DFT results

## Pt$_{2}$SeTe$_{3}$ [C2/m]
WC results
remark: doubtful: it includes the strain energy of another functional's geometry
formation enthalpy: -0.41 eV per atom